First-principles data

Zn2BiNbN4 [Pm] | GGA-PBEsol (remark: without LO-TO splitting) | highest phonon wavenumber at q = 0 (without LO–TO splitting) 867 cm⁻¹
ZrTiSi2 [Pmmm, orthorhombic] | PET-OMAD-S (machine-learned potential) (remark: without LO-TO splitting) | highest phonon wavenumber at q = 0 (without LO–TO splitting) 367 cm⁻¹